Simulation summary

With r²SCAN, we obtain for La6MgAl5 intermetallic (Cmmm) an average volume of lanthanum atoms by Bader partitioning of 26.3 Å³, an average volume of magnesium atoms by Bader partitioning of 19.5 Å³ and an average volume of aluminum atoms by Bader partitioning of 32.4 Å³.

With r²SCAN, we obtain for MgVRh (P4/nmm) an average volume of magnesium atoms by Bader partitioning of 8.5 Å³, an average volume of vanadium atoms by Bader partitioning of 10.8 Å³ and an average volume of rhodium atoms by Bader partitioning of 26.9 Å³.

Calculations on K2EuSi4O10 (P-1) with r²SCAN yield an average volume of potassium atoms by Bader partitioning of 21.1 Å³, an average volume of europium atoms by Bader partitioning of 21.6 Å³, an average volume of silicon atoms by Bader partitioning of 2.8 Å³ and an average volume of oxygen atoms by Bader partitioning of 18.8 Å³.

Calculations on Tl2BiAuCl6 (thallium bismuth gold chloride) (P1) with r2SCAN+rVV10 yield an average volume of thallium atoms by Bader partitioning of 31.6 Å³, an average volume of bismuth atoms by Bader partitioning of 20.3 Å³, an average volume of gold atoms by Bader partitioning of 25.3 Å³ and an average volume of chlorine atoms by Bader partitioning of 30.2 Å³.

Calculations on BiGa2BO6 (C2/c) with r²SCAN yield an average volume of bismuth atoms by Bader partitioning of 16.9 Å³, an average volume of gallium atoms by Bader partitioning of 9.2 Å³, an average volume of boron atoms by Bader partitioning of 1.1 Å³ and an average volume of oxygen atoms by Bader partitioning of 14.0 Å³.

Calculations on BiPtTe (bismuth platinum telluride) (P2_13) with r2SCAN+rVV10 yield an average volume of bismuth atoms by Bader partitioning of 24.8 Å³, an average volume of platinum atoms by Bader partitioning of 22.8 Å³ and an average volume of tellurium atoms by Bader partitioning of 27.3 Å³.

With r²SCAN, we obtain for NiPd4Pt intermetallic (P2/m) an average volume of platinum atoms by Bader partitioning of 16.8 Å³.

With r²SCAN, we obtain for Ba2PdThO6 (Fm-3m) an average volume of barium atoms by Bader partitioning of 23.2 Å³, an average volume of palladium atoms by Bader partitioning of 10.7 Å³, an average volume of thorium atoms by Bader partitioning of 16.6 Å³ and an average volume of oxygen atoms by Bader partitioning of 13.4 Å³.

With r²SCAN, we obtain for eta-Zr4Pd2O an average volume of zirconium atoms by Bader partitioning of 15.4 Å³, an average volume of palladium atoms by Bader partitioning of 24.8 Å³ and an average volume of oxygen atoms by Bader partitioning of 11.0 Å³.

Calculations on BaVMoO6 (barium vanadium molybdenum oxide) (C2) with r2SCAN+U yield an average volume of barium atoms by Bader partitioning of 25.4 Å³, an average volume of vanadium atoms by Bader partitioning of 6.9 Å³, an average volume of molybdenum atoms by Bader partitioning of 8.6 Å³ and an average volume of oxygen atoms by Bader partitioning of 15.1 Å³.

With r²SCAN, we obtain for Na6PdCl8 (sodium palladium chloride) (Fm-3m) an average volume of sodium atoms by Bader partitioning of 9.2 Å³, an average volume of palladium atoms by Bader partitioning of 16.0 Å³ and an average volume of chlorine atoms by Bader partitioning of 33.7 Å³.

With r²SCAN, we obtain for MoPd6Ag (P4/mmm) an average volume of molybdenum atoms by Bader partitioning of 13.2 Å³, an average volume of palladium atoms by Bader partitioning of 15.4 Å³ and an average volume of silver atoms by Bader partitioning of 15.4 Å³.